First-principles data

4H-SiC (P63mc), Zr on Si's site, on the 2a site with 4 C neighbours at a mean 1.88 Å; HSE06; only stable charge state: 0.00 e